Simulation summary

Compound; Space group; System; Method; Remark; Theoretical bandgap [eV]
Hg6S2Se3Te; P3m1; -; PBE0; doubtful: the run may have ended in a false, metastable or unconverged electronic or spin state; 0.8
Mg3S2Se; R3m; -; HSE06; -; 3.8
NaHgSbSe4; I-4; on the lattice of NaHgSbS4; HSE06; -; 2.0
TaNi2Si2; Fmmm; -; HSEsol; -; 0.0
Sn2Sb2Te5; P-3m1; -; HSE06; -; 0.5
LiGaSiSe4; I-4; -; PBEsol; -; 2.6
Pd2Cu2InSn; I4mm; +1.6% biaxial strain in the (110) plane, other dimensions held; HSE06; -; 0.0
MgPb2S3; Immm; -; r2SCAN; -; 0.9
Na3WO3F3; R3; +2.4% uniaxial strain along [0001]; DD-PBE0; -; 8.6
La2IrAg; P4/mmm; -; HSE06; -; 0.0
In5PSb4; I-4; -; HSE06; -; 0.4
ScSnIO6; P312; -; HISS; -; 2.6
Ca2Co3Cu; R-3m; -; PBEsol; -; 0.0
La3In2Ga; P-3m1; -; r²SCAN+SOC; -; 0.0
Hf3ZrO8; P1; -; HSE06; -; 5.8
ScGaN2; R-3m; +2.4% uniaxial strain along [11-20]; HSE06; -; 2.6